Crystal	Space group	Theory	net magnetic moment μ [μ_B/atom]
Li3Ni8B6	C222	DFT-PBE	0.00
V2Pt3	I4/mmm	DFT (LDA)	0.00